Computed values

r2SCAN meta-GGA run on monoclinic C2K2O6Pt (space group C2/m) finished: occupation n_3p per K atom = 6.0, band center ε_3p − E_VBM of occupied K states = -12.51 eV, occupation n_5d per Pt atom = 8.4, band center ε_5d − E_VBM of occupied Pt states = -1.80 eV, occupation n_2p per C atom = 1.4, band center ε_2p − E_VBM of occupied C states = -7.30 eV
r2SCAN meta-GGA run on orthorhombic Ni2RhTa (space group Amm2) finished: occupation n_5d per Ta atom = 3.9, DOS-weighted average of E − E_F over occupied Ta 5d states = -3.59 eV, occupation n_3d per Ni atom = 8.8, DOS-weighted average of E − E_F over occupied Ni 3d states = -2.34 eV, occupation n_4d per Rh atom = 8.3, DOS-weighted average of E − E_F over occupied Rh 4d states = -3.60 eV
r2SCAN meta-GGA run on tetragonal CdP4Si2Zn (space group I-4) finished: occupation n_4d per Cd atom = 10, band center ε_4d − E_VBM of occupied Cd states = -8.21 eV, occupation n_3d per Zn atom = 10, band center ε_3d − E_VBM of occupied Zn states = -6.69 eV, occupation n_3p per Si atom = 2.4, occupation n_3p per P atom = 4.1
r2SCAN meta-GGA run on Zr3Ta2C5 (space group R-3m) finished: occupation n_4d per Zr atom = 2.8, occupation n_5d per Ta atom = 3.6, occupation n_2p per C atom = 3.3, DOS-weighted average of E − E_F over occupied C 2p states = -3.73 eV
r2SCAN meta-GGA run on MgAuZn (space group P-62m) finished: occupation n_5d per Au atom = 9.8, DOS-weighted average of E − E_F over occupied Au 5d states = -5.30 eV, occupation n_3d per Zn atom = 10, DOS-weighted average of E − E_F over occupied Zn 3d states = -7.67 eV
r2SCAN meta-GGA run on MgSeO3·2H2O (space group P21/c) finished: occupation n_1s per H atom = 0.4, band center ε_1s − E_VBM of occupied H states = -7.03 eV, occupation n_4p per Se atom = 2.1, band center ε_4p − E_VBM of occupied Se states = -4.43 eV, occupation n_2p per O atom = 5.1, band center ε_2p − E_VBM of occupied O states = -3.00 eV
r2SCAN+rVV10 run on Cs4VS4 (space group P42/nmc) finished: occupation n_5p per Cs atom = 6.0, band center ε_5p − E_VBM of occupied Cs states = -9.50 eV, occupation n_3d per V atom = 3.7, band center ε_3d − E_VBM of occupied V states = -2.96 eV, occupation n_3p per S atom = 5.0, band center ε_3p − E_VBM of occupied S states = -2.76 eV
r2SCAN meta-GGA run on BaAgAu4In2 (space group R-3m) finished: occupation n_5p per Ba atom = 6.0, DOS-weighted average of E − E_F over occupied Ba 5p states = -13.61 eV, occupation n_4d per Ag atom = 9.9, DOS-weighted average of E − E_F over occupied Ag 4d states = -4.74 eV, occupation n_5d per Au atom = 9.7, DOS-weighted average of E − E_F over occupied Au 5d states = -4.49 eV
r2SCAN meta-GGA run on monoclinic Ga4Pt3 (space group C2/m) finished: occupation n_5d per Pt atom = 9.0, DOS-weighted average of E − E_F over occupied Pt 5d states = -3.67 eV, occupation n_4s per Ga atom = 1.2, DOS-weighted average of E − E_F over occupied Ga 4s states = -6.31 eV, occupation n_4p per Ga atom = 1.9, DOS-weighted average of E − E_F over occupied Ga 4p states = -3.74 eV
r2SCAN+rVV10 run on C7H16N2O4 (space group P21) finished: occupation n_2p per C atom = 2.6, band center ε_2p − E_VBM of occupied C states = -4.78 eV, occupation n_1s per H atom = 0.6, band center ε_1s − E_VBM of occupied H states = -5.44 eV, occupation n_2p per O atom = 4.7, band center ε_2p − E_VBM of occupied O states = -2.68 eV
r2SCAN+rVV10 run on hexagonal AuBi2Y6 (space group P-62m) finished: occupation n_6p per Bi atom = 3.8, DOS-weighted average of E − E_F over occupied Bi 6p states = -3.19 eV
r2SCAN meta-GGA run on cubic MnSTe (space group F-43m) finished: occupation n_3p per S atom = 4.7, band center ε_3p − E_VBM of occupied S states = -3.47 eV
r2SCAN+rVV10 run on monoclinic C12H8N4O14Pr2 (space group C2/c) finished: occupation n_5d per Pr atom = 1.1, band center ε_5d − E_VBM of occupied Pr states = -3.91 eV, occupation n_2p per C atom = 2.2, band center ε_2p − E_VBM of occupied C states = -5.56 eV, occupation n_2p per O atom = 4.7, band center ε_2p − E_VBM of occupied O states = -3.13 eV
r2SCAN+rVV10 run on Fr2KInBr6 (space group Fm-3m) finished: occupation n_3p per K atom = 6.0, band center ε_3p − E_VBM of occupied K states = -11.75 eV, occupation n_5s per In atom = 0.9, band center ε_5s − E_VBM of occupied In states = -5.60 eV, occupation n_5p per In atom = 1.5, occupation n_4p per Br atom = 5.6
r2SCAN+U run on Sr2CeCrO6 (space group P21/c) finished: occupation n_5d per Ce atom = 1.6, band center ε_5d − E_VBM of occupied Ce states = -3.18 eV, occupation n_4f per Ce atom = 0.9, band center ε_4f − E_VBM of occupied Ce states = -1.79 eV, occupation n_3d per Cr atom = 3.9, band center ε_3d − E_VBM of occupied Cr states = -3.00 eV
r2SCAN meta-GGA run on Au5Sn6 (space group C2/m) finished: occupation n_5d per Au atom = 9.6, DOS-weighted average of E − E_F over occupied Au 5d states = -5.06 eV, occupation n_5s per Sn atom = 1.7, DOS-weighted average of E − E_F over occupied Sn 5s states = -6.95 eV, occupation n_5p per Sn atom = 2.5, DOS-weighted average of E − E_F over occupied Sn 5p states = -3.33 eV
r2SCAN meta-GGA run on Ca2Au9Ga3 (space group C222) finished: occupation n_5d per Au atom = 9.7, DOS-weighted average of E − E_F over occupied Au 5d states = -4.83 eV, occupation n_4s per Ga atom = 1.3, DOS-weighted average of E − E_F over occupied Ga 4s states = -6.84 eV, occupation n_4p per Ga atom = 2.5, DOS-weighted average of E − E_F over occupied Ga 4p states = -4.28 eV
r2SCAN meta-GGA run on tetragonal Mg4Zn (space group I4/m) finished: occupation n_3d per Zn atom = 10, DOS-weighted average of E − E_F over occupied Zn 3d states = -7.66 eV
r2SCAN meta-GGA run on tetragonal Ce2Rh2Tl (space group P4/mbm) finished: occupation n_5d per Ce atom = 2.3, DOS-weighted average of E − E_F over occupied Ce 5d states = -2.45 eV, occupation n_4f per Ce atom = 1.1, DOS-weighted average of E − E_F over occupied Ce 4f states = -0.97 eV, occupation n_4d per Rh atom = 8.3, DOS-weighted average of E − E_F over occupied Rh 4d states = -2.57 eV
r2SCAN meta-GGA run on trigonal F6KRbTc (space group P-31c) finished: occupation n_4p per Rb atom = 6.0, band center ε_4p − E_VBM of occupied Rb states = -9.10 eV, occupation n_3p per K atom = 6.0, band center ε_3p − E_VBM of occupied K states = -12.13 eV, occupation n_4d per Tc atom = 4.5, band center ε_4d − E_VBM of occupied Tc states = -3.26 eV
r2SCAN+rVV10 run on cubic MgMn2Te4 (space group Fd-3m) finished: occupation n_3d per Mn atom = 5.4, DOS-weighted average of E − E_F over occupied Mn 3d states = -3.55 eV, occupation n_5s per Te atom = 1.9, DOS-weighted average of E − E_F over occupied Te 5s states = -11.15 eV, occupation n_5p per Te atom = 4.8, DOS-weighted average of E − E_F over occupied Te 5p states = -2.71 eV
r2SCAN+U run on KMn(HCO2)3 (space group C2/c) finished: occupation n_2p per C atom = 1.9, band center ε_2p − E_VBM of occupied C states = -7.09 eV, occupation n_2p per O atom = 4.8, band center ε_2p − E_VBM of occupied O states = -4.22 eV
r2SCAN meta-GGA run on tetragonal Ba2Ga3PdZn4 (space group P-4m2) finished: occupation n_5p per Ba atom = 6.0, DOS-weighted average of E − E_F over occupied Ba 5p states = -13.37 eV, occupation n_4d per Pd atom = 9.6, DOS-weighted average of E − E_F over occupied Pd 4d states = -2.74 eV, occupation n_3d per Zn atom = 10, DOS-weighted average of E − E_F over occupied Zn 3d states = -7.27 eV
r2SCAN meta-GGA run on TiCrCo (space group Amm2) finished: occupation n_3d per Ti atom = 2.8, DOS-weighted average of E − E_F over occupied Ti 3d states = -1.84 eV, occupation n_3d per Cr atom = 5.3, DOS-weighted average of E − E_F over occupied Cr 3d states = -2.00 eV, occupation n_3d per Co atom = 7.8, DOS-weighted average of E − E_F over occupied Co 3d states = -2.46 eV